Rb$_{2}$AsGeH (space group P2$_{1}$/m) | SG4 | volume per atom 27.8 Å³/atom
NbNi$_{7}$ (space group P$\bar{6}$m2) | DFT (r2SCAN) | volume per atom 11.2 Å³/atom
YAgCuPb (space group F$\bar{4}$3m) | WC | lowest zone-centre optic mode frequency (negative when imaginary) 102.4 1/cm
Cu$_{2}$NiSn (space group R3m), P = 5 GPa | hybrid DFT (HSE06) | theoretical VBM–CBM gap 0.00 eV